Calculations on an O atom (neighbours Ga at 1.90 Å (which has 3 O), Zn at 1.97 Å (4 O), In at 2.14 Å (5 O); 1.94 Å from the defect) at an O vacancy holding one H (charge -1; as H on metal; the missing O was bonded to 3 Ga; nearest metals Ga at 1.9 Å, Ga at 2.4 Å, Ga at 2.5 Å, Ga at 2.7 Å and Zn at 3.4 Å) in a-InGaZnO₄ obtained at a quenching rate of 3 K ps⁻¹ with r²SCAN (remark: not checked against measurements; a learned potential made the glass; it may ionize in a larger cell; metals trap two of the electrons, and in HSE06 such forms are almost never as stable as charge +1; without the cell's charged background, about 0.2 eV higher per unit of positive charge; with the core hole its sign may differ) yield a ΔE_B(O 1s, initial state) with respect to the pristine-film O average of -0.46 eV and an initial-state O 1s core-level binding energy shift relative to the same atom in the defect-free structure of -0.64 eV.